{"compound": "cubic OsSb₃", "space_group": "No. 204", "method": "r²SCAN", "crystal density [g/cm³]": 8.98, "energy above the lowest-energy combination of other phases [meV per atom]": 62, "crystal binding energy relative to isolated atoms [eV/atom]": 3.92, "electronic DOS g(EF) [per eV per atom]": 1.06}
{"compound": "tetragonal Fe₂VAl", "space_group": "No. 123", "method": "r²SCAN", "crystal density [g/cm³]": 6.90, "energy above the lowest-energy combination of other phases [meV per atom]": 64, "crystal binding energy relative to isolated atoms [eV/atom]": 4.60, "electronic DOS g(EF) [per eV per atom]": 0.28}
{"compound": "LiAsSe2", "space_group": "R-3m", "method": "r²SCAN+rVV10", "crystal density [g/cm³]": 4.92, "energy above the lowest-energy combination of other phases [meV per atom]": 56, "crystal binding energy relative to isolated atoms [eV/atom]": 3.11}
{"compound": "cubic YSc₆Se₈", "space_group": "No. 225", "method": "r²SCAN", "crystal density [g/cm³]": 5.03, "energy above the lowest-energy combination of other phases [meV per atom]": 24, "crystal binding energy relative to isolated atoms [eV/atom]": 5.15, "electronic DOS g(EF) [per eV per atom]": 0.45}
{"compound": "monoclinic YAgO₂", "space_group": "No. 14", "method": "r²SCAN", "crystal density [g/cm³]": 6.55, "energy above the lowest-energy combination of other phases [meV per atom]": 78, "crystal binding energy relative to isolated atoms [eV/atom]": 5.57}
{"compound": "tetragonal TiCu₃Si", "space_group": "No. 129", "method": "r²SCAN", "crystal density [g/cm³]": 6.91, "energy above the lowest-energy combination of other phases [meV per atom]": 27, "crystal binding energy relative to isolated atoms [eV/atom]": 4.52, "electronic DOS g(EF) [per eV per atom]": 0.38}
{"compound": "rhombohedral LaFe₆Ni₂TlSb₂₄", "space_group": "No. 148", "method": "r²SCAN", "crystal density [g/cm³]": 8.06, "energy above the lowest-energy combination of other phases [meV per atom]": 27, "crystal binding energy relative to isolated atoms [eV/atom]": 3.17}
{"compound": "rhombohedral ordered MgSe₀.₇₅S₀.₂₅", "space_group": "No. 160", "method": "r²SCAN+rVV10", "crystal density [g/cm³]": 3.03, "energy above the lowest-energy combination of other phases [meV per atom]": 39, "crystal binding energy relative to isolated atoms [eV/atom]": 3.80}
{"compound": "Be7SiN6", "space_group": "P-3m1", "method": "r²SCAN", "crystal density [g/cm³]": 2.85, "crystal binding energy relative to isolated atoms [eV/atom]": 5.49}
{"compound": "RuBi2Sb2I2", "space_group": "Cm", "method": "optB86b-vdW", "crystal density [g/cm³]": 7.29, "energy above the lowest-energy combination of other phases [meV per atom]": 82}
{"compound": "hexagonal Ti₅In₃", "space_group": "No. 193", "method": "r²SCAN", "crystal density [g/cm³]": 6.27, "energy above the lowest-energy combination of other phases [meV per atom]": 99, "crystal binding energy relative to isolated atoms [eV/atom]": 3.96, "electronic DOS g(EF) [per eV per atom]": 0.54}
{"compound": "TiV2N3", "space_group": "R-3m", "method": "r²SCAN", "crystal density [g/cm³]": 6.02, "energy above the lowest-energy combination of other phases [meV per atom]": 127, "crystal binding energy relative to isolated atoms [eV/atom]": 6.16, "electronic DOS g(EF) [per eV per atom]": 0.48}
{"compound": "MgCrCo2P2", "space_group": "P21/m", "method": "r²SCAN", "crystal density [g/cm³]": 5.83, "energy above the lowest-energy combination of other phases [meV per atom]": 22, "crystal binding energy relative to isolated atoms [eV/atom]": 4.14, "electronic DOS g(EF) [per eV per atom]": 0.39}
{"compound": "monoclinic Cu₂CdPtO₄", "space_group": "No. 12", "method": "r²SCAN+rVV10", "crystal density [g/cm³]": 7.82, "energy above the lowest-energy combination of other phases [meV per atom]": 101, "crystal binding energy relative to isolated atoms [eV/atom]": 4.18}
{"compound": "cubic LiTaOsSn", "space_group": "No. 216", "method": "r²SCAN+rVV10", "crystal density [g/cm³]": 13.18, "crystal binding energy relative to isolated atoms [eV/atom]": 5.84}
{"compound": "monoclinic CaV₂O₆", "space_group": "No. 12", "method": "r²SCAN", "crystal density [g/cm³]": 3.27, "energy above the lowest-energy combination of other phases [meV per atom]": 20, "crystal binding energy relative to isolated atoms [eV/atom]": 5.96}
{"compound": "monoclinic RbVCl₆", "space_group": "No. 15", "method": "r²SCAN+rVV10", "crystal density [g/cm³]": 2.93, "energy above the lowest-energy combination of other phases [meV per atom]": 13, "crystal binding energy relative to isolated atoms [eV/atom]": 3.28}
{"compound": "Lu4Pt3P4", "space_group": "P-43m", "method": "r²SCAN+rVV10", "crystal density [g/cm³]": 10.42, "energy above the lowest-energy combination of other phases [meV per atom]": 384, "crystal binding energy relative to isolated atoms [eV/atom]": 5.74}
{"compound": "orthorhombic NbSiB", "space_group": "No. 63", "method": "PBEsol", "crystal density [g/cm³]": 6.30, "energy above the lowest-energy combination of other phases [meV per atom]": 38, "electronic DOS g(EF) [per eV per atom]": 0.14}
{"compound": "perovskite CaCoH₃", "method": "r²SCAN", "crystal density [g/cm³]": 3.82, "energy above the lowest-energy combination of other phases [meV per atom]": 31}
{"compound": "Th4CHS", "space_group": "Imma", "method": "r²SCAN", "crystal density [g/cm³]": 9.80, "energy above the lowest-energy combination of other phases [meV per atom]": 187, "crystal binding energy relative to isolated atoms [eV/atom]": 5.97, "electronic DOS g(EF) [per eV per atom]": 0.74}
{"compound": "Li6La4Se7", "space_group": "R-3m", "method": "r²SCAN+rVV10", "crystal density [g/cm³]": 4.93, "energy above the lowest-energy combination of other phases [meV per atom]": 16, "crystal binding energy relative to isolated atoms [eV/atom]": 4.48, "electronic DOS g(EF) [per eV per atom]": 0.22}
{"compound": "rhombohedral Sb₂TeSe₂", "space_group": "No. 160", "method": "r²SCAN", "crystal density [g/cm³]": 5.82, "energy above the lowest-energy combination of other phases [meV per atom]": 13, "crystal binding energy relative to isolated atoms [eV/atom]": 2.71}
{"compound": "orthorhombic CoAlB₄", "space_group": "No. 65", "method": "r²SCAN", "crystal density [g/cm³]": 4.40, "energy above the lowest-energy combination of other phases [meV per atom]": 214, "crystal binding energy relative to isolated atoms [eV/atom]": 5.46, "electronic DOS g(EF) [per eV per atom]": 0.26}